When tetragonal ScMnS2 in P4/mmm, no. 123 is calculated with HSE06, the computed energy band gap is 0.00 eV.
We ran HSE06 on the (100) surface of Al3As2Sb in Pmn21 (12.4 Å film) and found that its computed energy band gap is 1.53 eV.
We ran optB88-vdW on a Zr dopant on a Ti site in cubic TiAuAl in F-43m, no. 216 (1 in 8) (remark: doubtful: it includes the strain energy of another functional's geometry) and found that its energy of substitution is -0.24 eV.
As measured, In2S3 (I41/amd) has a band gap of 2.1 eV. We ran r²SCAN on orthorhombic In2S3 in Fddd, no. 70 and found that its computed maximum gap around the Fermi energy is 1.355 eV and its computed HOMO-LUMO gap is 1.355 eV.
When tetragonal Ti4Mo (100) in I4/m, no. 87 (7.2 Å film) is calculated with PET-OMat-S (machine-learned potential), the surface energy γ is 2.09 J/m^2.
Experiment gives undoped Fe2TiO5 (Cmcm) a band gap of 2.2 eV. We ran HSE06 on a Ni dopant on a Fe site in monoclinic Fe2TiO5 in C2/c, no. 15 (1 in 8) and found that its computed maximum gap around the Fermi energy is 1.814 eV, its computed HOMO-LUMO gap is 1.814 eV, its total spin moment per cell is 2 μ_B and its maximum local spin moment is 4.056 μ_B.
We ran r²SCAN on a Si dopant on a Ge site in rhombohedral FeNi2GeO6 in R3, no. 146 (1 in 4) and found that its degree of spin polarisation around EF is 96.92 %, its total spin moment per cell is 32 μ_B and its maximum local spin moment is 3.981 μ_B.
When a (010) slab of HCdOF (about 11 Å thick (on the ordered crystal's own axes), with Br for the outermost F) is calculated with HSE06, the ionization potential (IP) is 7.12 eV.
When tetragonal Ni4Au3 (100) in I4/mmm, no. 139 (4.1 Å film) is calculated with r²SCAN, the near-Fermi-level density of states (DOS, window half-width ≈ 0.2 eV) is 0.633 states/eV per atom, the degree of spin polarisation around EF is -50.76 % and the maximum local spin moment is 0.888 μ_B.
We ran HSE06 on rhombohedral Sc2CoSnO6 in R3, no. 146 and found that its computed maximum gap around the Fermi energy is 4.098 eV, its computed HOMO-LUMO gap is 4.098 eV and its maximum local spin moment is 2.691 μ_B.
We ran PBEsol on cubic VCr2Mn in F-43m, no. 216 and found that its lowest ω_opt(Γ) (< 0 if imaginary) is 237.1 1/cm.
When a (100) film of LaRhSb2 (about 13 Å thick (on the ordered crystal's own axes)) is calculated with r²SCAN, the near-Fermi-level density of states (DOS, window half-width ≈ 0.2 eV) is 0.640 states/eV per atom.
When the neutral In vacancy (site 1 of 2) in orthorhombic Co3Ni3In2 in Amm2, no. 38 (32-atom cell) is calculated with optPBE-vdW, the near-Fermi-level density of states (DOS, window half-width ≈ 0.4 eV) is 1.340 states/eV per atom, the degree of spin polarisation around EF is -62.93 %, the total spin moment per cell is 20.36 μ_B and the maximum local spin moment is 1.578 μ_B.
We ran r²SCAN on trigonal TaCrGaC in P-3m1, no. 164 and found that its near-Fermi-level density of states (DOS, window half-width ≈ 0.2 eV) is 0.537 states/eV per atom.
When tetragonal WRu2 in I41/amd, no. 141 is calculated with WC, the near-Fermi-level density of states (DOS, window half-width ≈ 0.4 eV) is 0.816 states/eV per atom.
When the (11-20) surface of Zr2AlN in R-3m (8.0 Å film) is calculated with HSE06 (remark: doubtful: it includes the strain energy of another functional's geometry), the surface energy γ is 1.96 J/m^2.
We ran r²SCAN on neutral antisite Sc on the Y sublattice (site 1 of 2) in trigonal Y3Sc2InN6 in P-3m1, no. 164 (36-atom cell) and found that its mean outward displacement of first-shell atoms from the defect site is -0.073 Å and its max. displacement of host atoms is 0.083 Å.
We ran PBEsol on tetragonal TaW2Mo5 in P42/mmc, no. 131 and found that its V/N is 15.6 Å3/atom.
When a Pt dopant on an Ag site (6-fold site) in hexagonal LaAg5 in P6/mmm, no. 191 (1 in 30) is calculated with r²SCAN, the lattice parameter a is 5.588 Å, the cell parameter along the c axis is 4.694 Å, the mean distance between the dopant and its 6 nearest neighbours is 2.826 Å and the relative variation of the volume per atom is -0.395 %.
When Sn substituting for In in Ca2Zn4InGa3 in P-4m2 (1 in 4) is calculated with PBEsol, the near-Fermi-level density of states (DOS, window half-width ≈ 0.4 eV) is 0.328 states/eV per atom.
When triclinic ordered Ba0.5Sr0.5CuO4 in P1, no. 1 is calculated with HSE06, the computed energy band gap is 2.36 eV.
We ran PBEsol on Ni2Ag2In5Bi in P3m1 and found that its near-Fermi-level density of states (DOS, window half-width ≈ 0.4 eV) is 0.424 states/eV per atom.
We ran r2SCAN+rVV10 on cubic ordered Hf0.25Zr0.75CoNiIn in P-43m, no. 215 and found that its magnetic moment is 0.49 μB per atom.
When rhombohedral ordered Hg0.25Zn0.75S0.75Se0.25 in R3m, no. 160 is calculated with r²SCAN, the V/N is 21.8 Å3/atom.
When a neutral Sr vacancy in Sr2OsO6 in P-3 (27-atom cell, from the pure elements) is calculated with MACE-MPA-0 (machine-learned potential), the ΔEf is 6.93 eV.
We ran vdW-DF-C09 on Al substituting for Cd in Cs2Cd2AsBi in P4mm (1 in 8) (remark: doubtful: it includes the strain energy of another functional's geometry) and found that its energy of substitution is 0.18 eV.
We ran LDA on a 2D sheet of orthorhombic InAlS3 in Cmc21, no. 36 (3 layers) and found that its computed minimum direct band gap is 2.005 eV.
When a neutral O interstitial in Sc4O in Pm-3m (35-atom cell) is calculated with PBEsol, the near-Fermi-level density of states (DOS, window half-width ≈ 0.4 eV) is 1.281 states/eV per atom.
When Ba3Mn2CoO9 in R3m is calculated with r²SCAN, the lattice parameter a is 5.645 Å and the cell parameter along the c axis is 20.78 Å.
When cubic FeSi in Pm-3m, no. 221 is calculated with HSE06, the near-Fermi-level density of states (DOS, window half-width ≈ 0.4 eV) is 0.066 states/eV per atom.
When a Co dopant on a Fe site in cubic V6FeIr in Pm-3, no. 200 (1 in 4) is calculated with PET-OMat-S (machine-learned potential), the energy of substitution is -0.03 eV.
When a neutral interstitial O atom in orthorhombic Y2In5Sn in Pbam, no. 55 (32-atom cell) is calculated with HSE06, the near-Fermi-level density of states (DOS, window half-width ≈ 0.4 eV) is 0.374 states/eV per atom.